Crystal & Space group & System & Method & Unpaired electrons (charge +1) & Unpaired electrons (charge 0) \\
\hline
ordered In$_{0.125}$Al$_{0.875}$N & Cm & oxygen dopant on a nitrogen site, chemically ordered alloy, 4b position with a first shell of 3 Al and 1 In at a mean radius of 1.92 Å & DFT-r2SCAN & 0.0 & 1 \\